{"formula": "Si(001)-(2×1):H surface, apart from the reacting sites", "case": "reaction B2H6(g) → BH3* + BH3(g) (dissociative adsorption; one BH3 stays on the Si atom) at the two atoms of one dimer (bare Si and bare As), slab model with a 2.36 nm² lateral cell", "xc": "RPBE//r2SCAN+rVV10", "remark": "not checked against measurements", "adsorption energy before reaction (negative if bound) [eV]": 0.11, "reaction energy ΔE, separated reactants → separated products [eV]": 1.27}
{"formula": "the reaction BHCl2* → BCl2* + H* on Mo(110)", "xc": "harmonic transition-state theory on RPBE//rev-vdW-DF2", "log10 of the forward rate constant in s⁻¹ at 200 °C": 9.1, "log10 of the forward rate constant in s⁻¹ at 300 °C": 9.9, "log10 of the forward rate constant in s⁻¹ at 400 °C": 10.5, "lg(k_rev/s⁻¹) at 300 °C, site-normalised, unit coverages": 10.2, "common logarithm of the reaction probability per molecule striking the surface from the gas at 300 °C": 0.0}
{"formula": "Li–Ne pair (neutral atoms, isolated)", "case": "lowest-energy state found, zero impact parameter, as a function of c.m. collision energy", "xc": "scalar-relativistic ωB97M-V", "remark": "not checked against measurements", "distance of closest approach at 1000 eV [Å]": 0.1731, "distance of closest approach at 3000 eV [Å]": 0.0871}
{"formula": "gaseous SiCl4", "xc": "PBE0-D3(BJ)", "dipole moment [D]": 0.00, "E_HOMO [eV]": -9.56, "calculated H-L gap [eV]": 8.68, "zero-point correction [kJ mol⁻¹]": 19.2, "S° at T = 298 K [J/(mol K)]": 332, "wavenumber of the strongest IR-active mode in the harmonic approximation [cm-1]": 619}